DFT results

We ran DFT-PBE on Li₂VSe₂ (P4̄m2) (P-4m2 order with 33% unlike pairs) (remark: doubtful: it includes the strain energy of another functional's geometry) and found that its energy relative to the P-4m2 order with 67% unlike pairs is 47.09 meV/atom.